Computed values

Crystal & Symmetry & System & Method & Remark & Result \\
\hline
NbWMo$_{2}$S$_{8}$ & Pmm2, orthorhombic & neutral S vacancy (V$_\text{S}$) (next to 2 Mo and 1 Nb), 24-atom cell & GFN1-xTB (tight binding) & - & density of states within about 0.4 eV of the Fermi level 0.257 states/eV per atom \\
Ba$_{10}$InAl$_{10}$Bi & Pmm2, orthorhombic & Y atom occupying a Ba lattice site (Y$_\text{Ba}$) (next to 6 Al, 7 Ba, 2 Bi and 1 In), 10% Y & r²SCAN+rVV10 & - & density of states within about 0.4 eV of the Fermi level 0.470 states/eV per atom \\
MgLaGa & P-62m & - & LAK & - & density of states within about 0.4 eV of the Fermi level 0.384 states/eV per atom \\
SnCrO$_{4}$ & Cmmm, orthorhombic & - & LDA & - & density of states within about 0.4 eV of the Fermi level 0.313 states/eV per atom; spin polarisation near the Fermi level 99.93 %; largest spin moment on one atom 1.984 μB \\
Ti$_{3}$MoAl$_{8}$ & Imm2, orthorhombic & neutral O interstitial (O$_\text{i}$), 24-atom cell & PBEsol & - & density of states within about 0.4 eV of the Fermi level 0.576 states/eV per atom \\
CsScCl$_{3}$ & P6$_{3}$/mmc, hexagonal & neutral Sc vacancy (V$_\text{Sc}$), 30-atom cell & PBE & doubtful: the average over energy may be far from the value at the Fermi level itself, and can even change the other way & density of states within about 0.4 eV of the Fermi level 0.173 states/eV per atom \\
WMo$_{3}$N$_{4}$ & P$\bar{3}$m1, trigonal & Bi atom occupying a Mo lattice site (Bi$_\text{Mo}$) (site 1 of 2), 16.7% Bi & PBEsol & - & density of states within about 0.4 eV of the Fermi level 0.401 states/eV per atom \\
NiCr$_{2}$O$_{4}$ & Fd$\bar{3}$m, cubic & neutral O interstitial (O$_\text{i}$), 28-atom cell & r²SCAN & doubtful: the cells may differ in a second way, such as a distortion that only some of them made, so their differences needn't come from the stated change & density of states within about 0.4 eV of the Fermi level 0.293 states/eV per atom \\
ThCr2Si2-type LaCo$_{2}$P$_{2}$ & - & Cl atom occupying a P lattice site (Cl$_\text{P}$), 25% Cl & LDA & - & density of states within about 0.4 eV of the Fermi level 0.839 states/eV per atom \\
WMoC2 & P-3m1 & In substituting for Mo, 25% In & r²SCAN & - & density of states within about 0.4 eV of the Fermi level 0.285 states/eV per atom \\
GeTeSe & - & sheet & PBEsol & - & density of states within about 0.4 eV of the Fermi level 0.486 states/eV per atom \\
Hf$_{4}$CN$_{3}$ & Pm$\bar{3}$m, cubic & O atom occupying a N lattice site (O$_\text{N}$), 1 in 12 & PBE & - & density of states within about 0.4 eV of the Fermi level 0.275 states/eV per atom \\